Calculated properties

the gas-phase dissociation ZrCl(NH2)3 → ZrCl(NH2)2 + NH2 was studied in ωB97M-V//ωB97X-D3(BJ) (remark: not checked against measurements), where its bond dissociation energy at 0 K equals 4.26 eV.
Within CCSD(T)//ωB97X-D3(BJ), the gas-phase dissociation GaHMe → GaH + CH3 (remark: not checked against measurements) is found to have a bond dissociation energy at 0 K of 1.42 eV.
the CClI + Br channel of gas-phase CClBrI dissociation was studied in PBE0-D3(BJ)//ωB97X-D3(BJ) (remark: not checked against measurements), where its bond dissociation energy at 0 K equals 2.58 eV.
the gas-phase dissociation FeBr2 → FeBr + Br was studied in ωB97M-V//ωB97X-D3(BJ) (remark: not checked against measurements; a ground state's spin is unsure), where its bond dissociation energy at 0 K equals 4.12 eV.
Within CCSD(T)//ωB97X-D3(BJ), the HOCH + H channel of gas-phase CH₂OH dissociation (parent molecule: hydroxymethyl radical) (remark: not checked against measurements) is found to have a bond dissociation energy at 0 K of 3.46 eV.
the BH(NCO) + H channel of gas-phase BH₂(NCO) dissociation was studied in CCSD(T)//ωB97X-D3(BJ) (remark: not checked against measurements), where its bond dissociation energy at 0 K equals 4.37 eV.
Within CCSD(T)//ωB97X-D3(BJ), the SnClBr₂ + Br channel of gas-phase SnClBr₃ dissociation (remark: not checked against measurements) is found to have a bond dissociation energy at 0 K of 2.99 eV.
the gas-phase dissociation Ge(NMe2) → Ge + NMe2 was studied in B2GP-PLYP-D3(BJ)//ωB97X-D3(BJ) (remark: not checked against measurements; an atom's spin-orbit lowering may be too small), where its bond dissociation energy at 0 K equals 3.27 eV.
the gas-phase dissociation GaH2Me → GaH2 + CH3 was studied in ωB97M-V//ωB97X-D3(BJ) (remark: not checked against measurements), where its bond dissociation energy at 0 K equals 3.22 eV.
the ZrCl + I channel of gas-phase ZrClI dissociation was studied in ωB97M-V//ωB97X-D3(BJ) (remark: not checked against measurements; a ground state's spin is unsure), where its bond dissociation energy at 0 K equals 3.81 eV.
the AsOCl + Cl channel of gas-phase AsOCl₂ dissociation was studied in CCSD(T)//ωB97X-D3(BJ) (remark: not checked against measurements), where its bond dissociation energy at 0 K equals 1.14 eV.
the gas-phase dissociation GaH(OMe) → Ga(OMe) + H was studied in r2SCAN-D4//ωB97X-D3(BJ) (remark: not checked against measurements), where its bond dissociation energy at 0 K equals 1.19 eV.